First-principles data

We ran r2SCAN meta-GGA on the threading dislocation of pure edge character (Burgers vector a) in carborundum (P63mc) (4H crystal, dislocation running along [0001], b = 1/3⟨11-20⟩, plane of glide (1-100), energetically preferred core of those found, dipole-array cell with cores separated by 11 Å) (remark: not checked against measurements) and found that its total dislocation energy per unit length, core plus elastic, averaged over two inequivalent cores is 2.644 eV/Å, its prelogarithmic energy factor is 1.181 eV/Å and its excess volume per unit length, mean of two unlike cores is 2.3 Å³/Å. When the pure-edge Lomer dislocation with b = a/2⟨110⟩ in indium monophosphide (F-43m) (Burgers vector 1/2⟨110⟩, line along ⟨110⟩, glide plane (001), core structure: 5/7 ring, dipole array with cores 21 Å apart) is calculated with dielectric-dependent r2SCAN hybrid on r2SCAN geometries (remark: not checked against measurements; the crystal between the cell's cores is strongly sheared), the total dislocation energy per unit length, core plus elastic, averaged over the In and P cores is 0.979 eV/Å. We ran dielectric-dependent r2SCAN hybrid on r2SCAN geometries on the Frank partial of interstitial type in GaP (F-43m) (Burgers vector 1/3⟨111⟩, line along ⟨110⟩, fault plane (111), lowest core structure found, dipole array with cores 19 Å apart) (remark: not checked against measurements; the cell has little or no gap, so it may not be converged; a split core, whose energy depends on the cell) and found that its total energy per unit length of dislocation line, E_core + E_el + E_SF, Ga/P core average is 1.130 eV/Å. When the perfect screw dislocation in AlSb (F-43m) (Burgers vector 1/2⟨110⟩, line along ⟨110⟩, lowest core structure found, dipole array with cores 21 Å apart) is calculated with dielectric-dependent r2SCAN hybrid on r2SCAN geometries (remark: not checked against measurements; a split core, whose energy depends on the cell; the lowest core is split in two, so its energy depends on the cell), the dislocation energy per unit length, including core and elastic contributions is 0.645 eV/Å.